DFT results

[r2SCAN+rVV10] Bi2Pt2Sr in No. 11: calculated density = 11.81 g/cc, cohesive energy of the solid = 4.47 eV atom⁻¹, electronic density of states at the Fermi level N(EF) = 0.40 per eV per atom
[r²SCAN] hexagonal zinc monoselenide: calculated density = 5.27 g/cc, energy above the convex hull of competing phases = -523 meV/atom, cohesive energy of the solid = 2.85 eV atom⁻¹; vs observed: density = 5.266 g/cm³ (wurtzite); ZnSe (F-43m): cohesive energy = 119.2 kcal/mol, or 2.585 eV per atom (atomization energy per formula unit)